{"compound": "Al5 As3 In2 P4", "space_group": "R3m", "method": "PBEsol", "hole conductivity effective mass (directional harmonic mean) [m_e]": 0.242}
{"compound": "As1 Ca4 Cs1 P2", "space_group": "P4/mmm", "method": "r2SCAN", "hole conductivity effective mass (directional harmonic mean) [m_e]": 0.587}